Simulation summary

Formula & Method & States at the Fermi level [per eV per atom] \\
\hline
L21 GaCrCo2 & DFT (r2SCAN) & 0.50 \\